SevenNet-0 (machine-learned potential) gives Sc6As3Sb2Bi (space group C2/m) an isotropic shear modulus μ (Hill approximation) of 22.32 GPa, an E_VRH of 60.77 GPa, a ν (Hill average) of 0.361, a polycrystalline longitudinal sound velocity of 4.276 km/s, an aggregate shear-wave velocity VS of 1.993 km/s and a Debye temperature ΘD from the average sound velocity of 233.9 K. r²SCAN-L gives Au2Pb5 (space group No. 166) (P = 1.5 GPa) a density of states within about 0.2 eV of the Fermi energy of 0.527 states/eV per atom. MACE-MPA-0 (machine-learned potential) gives ZrAg2Ga (space group Fm-3m) an E_form of -0.12 eV/atom. rMGGAC predicts that SeS (space group P1) (+1% biaxial strain in the (001) plane) has an effective mass of electrons of 0.93 m_0. r²SCAN+rVV10 predicts that Sr2Bi2S7 (space group No. 74) has a theoretical band gap of 0.00 eV. PET-OMAD-S (machine-learned potential) predicts that CsRb3Zn2Sn2 (space group No. 6) has a volume of 39.2 A^3/atom. DFT (PBEsol) gives Fe4Ni3 (space group I4/mmm) (-3.6% uniaxial strain along [001], other dimensions held) a maximum local spin moment of 2.321 μB, an energy relative to the unstrained structure of 15.63 meV atom⁻¹ and a longitudinal stress in uniaxial tension (+) or compression (−) of -12.64 GPa. hybrid DFT (HSE06) predicts that YFeGa (space group No. 129) (remark: doubtful: it includes the strain energy of another functional's geometry) has an E_form of 0.03 eV/atom.